MnCoPd3Pt3 (P-4m2) was studied in SevenNet-l3i5 (machine-learned potential), where its frequency of the lowest Γ-point optical mode (negative values denote imaginary frequencies) equals 84.92 cm^-1.
Within DFT-LDA, CdMgSe2 (P3m1) (remark: doubtful) is found to have a frequency of the lowest Γ-point optical mode (negative values denote imaginary frequencies) of 35.63 cm^-1.